Calculated properties

Task: estimate the r2SCAN-D4//rev-vdW-DF2 result for solid C7H12Cl3N3Si (SMILES Cl[Si-]1(Cl)(Cl)N2CCC[N+]3=C2N1CCC3) (molecular crystal, SG P21/c, 4 f.u./primitive cell) (remark: the same calculation in rev-vdW-DF2 missed its lab check on differences between like compounds).
Answer: vibrationless sublimation energy Δ_subE at 0 K 124.4 kJ/mol, approximate solid-to-gas enthalpy change at 298 K (static energy change − 2RT) 119.5 kJ/mol and static sublimation energy (D4 dispersion term only) 59.3 kJ/mol

Q: What does r2SCAN-D4//rev-vdW-DF2 give for solid Ga(acac)(Me)2 (molecular solid, space group: P1̄, formula units per primitive cell: 2, packing: hypothetical, from the In analog) (remark: the same calculation in rev-vdW-DF2 missed its lab check on differences between like compounds)?
A: The vibrationless sublimation energy Δ_subE at 0 K is 78.7 kJ/mol, the enthalpy of sublimation at 298 K is 73.0 kJ/mol and the static sublimation energy (D4 dispersion term only) is 47.4 kJ/mol.

Task: estimate the r2SCAN-D4//rev-vdW-DF2 result for solid C14H36N8Si (SMILES CN(C)C(=N[Si](N=C(N(C)C)N(C)C)(N(C)C)N(C)C)N(C)C) (molecular solid, space group: P21/c, formula units per primitive cell: 4, packing: hypothetical, from the Ge analog) (remark: the same calculation in rev-vdW-DF2 missed its lab check on differences between like compounds).
Answer: vibrationless sublimation energy Δ_subE at 0 K 120.1 kJ/mol, approximate solid-to-gas enthalpy change at 298 K (static energy change − 2RT) 115.1 kJ/mol and static sublimation energy (D4 dispersion term only) 79.7 kJ/mol

Q: What does r2SCAN-D4//rev-vdW-DF2 give for the sublimation 1/2 Ga2(tBu)2(NEtMe)2Cl2(s) → GaC7ClH17N(g) (molecular solid, space group: P4̄21c, formula units per primitive cell: 4, packing: hypothetical, from the Al analog) (remark: the same calculation in rev-vdW-DF2 missed its lab check on differences between like compounds)?
A: The vibrationless sublimation energy Δ_subE at 0 K is 161.2 kJ/mol and the approximate solid-to-gas enthalpy change at 298 K (static energy change − 2RT) is 156.2 kJ/mol.

Task: estimate the r2SCAN+rVV10//rev-vdW-DF2 result for solid Al(tBu)3 (P21/c molecular crystal, primitive cell of 8 formula units, disorder represented by an ordered model) (remark: the same calculation in rev-vdW-DF2 missed its lab check on differences between like compounds).
Answer: vibrationless sublimation energy Δ_subE at 0 K 99.5 kJ/mol and approximate solid-to-gas enthalpy change at 298 K (static energy change − 2RT) 94.6 kJ/mol

Task: estimate the r2SCAN+rVV10//rev-vdW-DF2 result for solid In(C6H14NS)2Cl (C6H14NS has SMILES CN(C)CC(C)(C)[S-]) (molecular crystal, P212121, Z = 4 (primitive cell)) (remark: the same calculation in rev-vdW-DF2 missed its lab check on differences between like compounds).
Answer: vibrationless sublimation energy Δ_subE at 0 K 137.5 kJ/mol and approximate solid-to-gas enthalpy change at 298 K (static energy change − 2RT) 132.6 kJ/mol

Q: What does r2SCAN-D4//rev-vdW-DF2 give for the sublimation 1/2 Ga2(NHtBu)2H4(s) → GaC4H12N(g) (molecular crystal, space group Pccn, 4 formula units per primitive cell) (remark: the same calculation in rev-vdW-DF2 missed its lab check on differences between like compounds)?
A: The vibrationless sublimation energy Δ_subE at 0 K is 146.0 kJ/mol and the approximate solid-to-gas enthalpy change at 298 K (static energy change − 2RT) is 141.0 kJ/mol.

Task: estimate the r2SCAN+rVV10//rev-vdW-DF2 result for Nb₂Cl₁₀(s) → Nb₂Cl₁₀(g) (molecular crystal, SG P21/c, 2 f.u./primitive cell) (remark: the same calculation in rev-vdW-DF2 missed its lab check on differences between like compounds).
Answer: vibrationless sublimation energy Δ_subE at 0 K 121.3 kJ/mol and enthalpy of sublimation at 298 K 116.2 kJ/mol

Task: estimate the rev-vdW-DF2 result for solid C8H18Cl4Si2 (SMILES CC(C)(C)[Si](Cl)(Cl)[Si](Cl)(Cl)C(C)(C)C) (molecular crystal, space group P-1, 1 formula unit per primitive cell) (remark: this method missed its lab check on differences between like compounds; this functional's sublimation energies depend on the pseudopotentials).
Answer: vibrationless sublimation energy Δ_subE at 0 K 100.2 kJ/mol, enthalpy of sublimation at 298 K 96.0 kJ/mol, cohesive energy of the crystal relative to unrelaxed molecules 101.1 kJ/mol and molecular relaxation energy (gas-phase minimum minus isolated molecule at its crystal geometry) -0.9 kJ/mol

Task: estimate the PBE0-D4//rev-vdW-DF2 result for solid Ru(cod)(C6H4F2) (C6H4F2 has SMILES Fc1ccc(F)cc1) (molecular crystal, P212121, Z = 4 (primitive cell)) (remark: the same calculation in rev-vdW-DF2 missed its lab check on differences between like compounds).
Answer: vibrationless sublimation energy Δ_subE at 0 K 90.1 kJ/mol, approximate solid-to-gas enthalpy change at 298 K (static energy change − 2RT) 85.2 kJ/mol and static sublimation energy (D4 dispersion term only) 98.2 kJ/mol

Q: What does r2SCAN+rVV10//rev-vdW-DF2 give for solid Ru(C5H5)(CO)2Cl (molecular crystal, space group P21/c, 4 formula units per primitive cell) (remark: the same calculation in rev-vdW-DF2 missed its lab check on differences between like compounds)?
A: The vibrationless sublimation energy Δ_subE at 0 K is 107.7 kJ/mol and the enthalpy of sublimation at 298 K is 102.2 kJ/mol.

Q: What does PBE0-D4//rev-vdW-DF2 give for solid W(C6H9)(C5H5)(CO)2 (C6H9 has SMILES C1=CCCC[CH-]1) (molecular solid, space group: P21/c, formula units per primitive cell: 4, packing: hypothetical, from the Cr analog) (remark: the same calculation in rev-vdW-DF2 missed its lab check on differences between like compounds)?
A: The vibrationless sublimation energy Δ_subE at 0 K is 103.8 kJ/mol, the approximate solid-to-gas enthalpy change at 298 K (static energy change − 2RT) is 98.9 kJ/mol and the static sublimation energy (D4 dispersion term only) is 102.2 kJ/mol.

Q: What does r2SCAN+rVV10//rev-vdW-DF2 give for solid C8H18Br4Si2 (SMILES CC(C)(C)[Si](Br)(Br)[Si](Br)(Br)C(C)(C)C) (P1̄ molecular crystal with 1 formula unit in the primitive unit cell) (remark: the same calculation in rev-vdW-DF2 missed its lab check on differences between like compounds)?
A: The vibrationless sublimation energy Δ_subE at 0 K is 106.1 kJ/mol and the enthalpy of sublimation at 298 K is 102.2 kJ/mol.

Task: estimate the r2SCAN-D4//rev-vdW-DF2 result for solid SbCl5 (molecular crystal, space group C2221) (remark: the same calculation in rev-vdW-DF2 missed its lab check on differences between like compounds).
Answer: vibrationless sublimation energy Δ_subE at 0 K 54.9 kJ/mol, enthalpy of sublimation at 298 K 50.0 kJ/mol and static sublimation energy (D4 dispersion term only) 36.0 kJ/mol

Task: estimate the rev-vdW-DF2 result for the WF₆ crystal (molecular solid, orthorhombic Pnma, 4 formula units per unit cell) (remark: this method missed its lab check on differences between like compounds; the volume may be wrong, to judge by measurements; this functional's sublimation energies depend on the pseudopotentials).
Answer: vibrationless sublimation energy Δ_subE at 0 K 38.0 kJ/mol, enthalpy of sublimation at 298 K 32.9 kJ/mol, cohesive energy of the crystal relative to unrelaxed molecules 38.0 kJ/mol and molecular relaxation energy (gas-phase minimum minus isolated molecule at its crystal geometry) 0.0 kJ/mol

Q: What does PBE0-D4//rev-vdW-DF2 give for the sublimation Mn2(C4H14NSi2)4(s) → Mn2(C4H14NSi2)4(g) (C4H14NSi2 has SMILES C[SiH](C)[N-][SiH](C)C) (molecular crystal, space group P-1, 1 formula unit per primitive cell) (remark: the same calculation in rev-vdW-DF2 missed its lab check on differences between like compounds; the crystal's bond lengths may be wrong, to judge by measurements)?
A: The vibrationless sublimation energy Δ_subE at 0 K is 152.0 kJ/mol, the approximate solid-to-gas enthalpy change at 298 K (static energy change − 2RT) is 147.0 kJ/mol and the static sublimation energy (D4 dispersion term only) is 179.0 kJ/mol.